Computed values

Task: estimate the r2SCAN with HSE06 band edges result for crystalline HfScN2/a-HfSiO4, interfacial oxygen 4.5 nm⁻² (remark: a learned potential made the glass; doubtful).
Answer: p-type barrier height 4.072 eV

Task: estimate the r2SCAN+rVV10 result for the RuAl2(001)/SrMg2Sb2(0001) interface.
Answer: work of separation 1.56 J m-2, minimum interfacial distance 2.69 angstrom and dipole potential step across the interface 1.59 eV

Task: estimate the r2SCAN result for diamond(001) covered by ScPt3.
Answer: specific interface energy γi 4.36 J m-2

Task: estimate the r2SCAN result for crystalline RuTa/a-ZrO2, interfacial oxygen 4.5 nm⁻² (remark: a learned potential made the glass; this method failed its lab check).
Answer: effective metal work function 4.121 eV

Task: estimate the r2SCAN result for InAs(110) covered by VSi2.
Answer: specific interface energy γi 1.55 J m-2

Task: estimate the r2SCAN+rVV10 result for bilayer NbTe2 (remark: this method failed a lab check: work of separation).
Answer: work of separation 0.473 J m-2

Task: estimate the dielectric-dependent PBE0 result for the a-Mg0.6Hf0.4O1.4/WS2 monolayer interface (remark: a learned potential made the glass; this method failed its lab check).
Answer: calculated insulator band gap 6.211 eV

Q: What does r2SCAN with HSE06 band edges give for Ir3Y/a-ZrO2 (remark: a learned potential made the glass; doubtful)?
A: The p-type barrier height is 3.816 eV.

Task: estimate the r2SCAN+rVV10 result for the Ti3Se4(10-10)/YZn(110) interface.
Answer: work of separation 1.97 J m-2, minimum interfacial distance 2.83 angstrom and work function difference (Ti3Se4 minus YZn) 0.95 eV

Task: estimate the r2SCAN result for Sb-for-Si substitution at the abrupt interface of SiO2 with (110)-oriented Si (0.8×10¹⁴ per cm²) (remark: a nearly equal site gives another shift; includes band bending; an idealized interface; this method failed its lab check).
Answer: dopant-induced potential step at the SiO2/Si interface (positive when SiO2 bands rise relative to Si) -0.52 eV

Q: What does r2SCAN+rVV10 give for Co(0001) on HfO2(100) (polar orthorhombic hafnia structure)?
A: The interfacial distance is 1.53 angstrom.

Q: What does r2SCAN+rVV10 with HSE06 band edges give for MoTe2 monolayer supported on Ti(10-10) (remark: the sheet didn't stay whole; this method failed a lab check: a barrier's change between two contacts, against spectra)?
A: The n-type barrier height is 0.742 eV and the p-type barrier height is 0.634 eV.

Task: estimate the HSE06 with spin–orbit coupling result for the InAlN (In fraction 0.3125)–InGaN (In fraction 0.125) heterointerface, strained to GaN (0001).
Answer: conduction band offset Ec(In0.125Ga0.875N) − Ec(In0.3125Al0.6875N) -0.144 eV, calculated band gap of In0.3125Al0.6875N 2.908 eV and calculated band gap of In0.125Ga0.875N 2.746 eV

Q: What does r2SCAN+rVV10 give for the LaMg3(100)/YPd3(100) interface?
A: The work of separation is 3.29 J m-2, the minimum interfacial distance is 2.49 angstrom and the work function difference (LaMg3 minus YPd3) is -1.54 eV.

Task: estimate the r2SCAN+rVV10 result for the KGa3(110)/Ag2BaS2(0001) interface.
Answer: work of separation 1.08 J m-2, minimum interfacial distance 2.49 angstrom and dipole potential step across the interface -1.51 eV

Task: estimate the r2SCAN+rVV10 result for the Co2Si(100)/HfN(100) interface.
Answer: work of separation 4.48 J m-2, minimum interfacial distance 1.90 angstrom and work function difference (Co2Si minus HfN) 1.86 eV